{"compound": "ZrPt7", "space_group": "Fm-3m", "method": "GGA-PBEsol", "lowest zone-centre optic mode frequency (negative when imaginary) [cm-1]": 79.64, "electron-phonon coupling strength λ": 0.321, "electronic MFP λe (T = 300 K) [nm]": 6.133}
{"compound": "scandium gallium aluminum nitride Sc2GaAl2N5", "space_group": "I-4m2", "method": "revTPSS", "calculated direct gap Eg,dir [eV]": 2.466}